Task: estimate the r2SCAN result for CaV2Ru3 [P4/mmm].
Answer: wavelength (dip in reflectance) 740 nm and reflectance (dip in reflectance) 58 %

Task: estimate the r2SCAN result for ZrNi [Pmma].
Answer: wavelength (dip in reflectance) 460 nm and reflectance (dip in reflectance) 43 %